We ran rev-vdW-DF2//r2SCAN+rVV10 on the reaction 1/2 O2(g) → O(surface) on clean Al(100) surface after uptake of 12.6 O atoms/nm² (1.27 nm² cell) (remark: r2SCAN+rVV10 missed its lab check; a rebuilt layer, which a real surface needn't reach) and found that its mean reaction energy (from zero up to this coverage) is -4.91 eV and its mean reaction energy (from 9.4 per nm² up to this coverage) is -5.18 eV.
When the reaction H(surface) + HBr(g) → Br(surface) + H2(g) on Si(111), with one H on each top Si atom, after replacing 7.8 H per nm² by Br (1.15 nm² cell) is calculated with r2SCAN+rVV10 (remark: this method missed its lab check on metals), the mean reaction energy (from zero up to this coverage) is -0.85 eV and the mean reaction energy (from 5.2 per nm² up to this coverage) is -0.75 eV.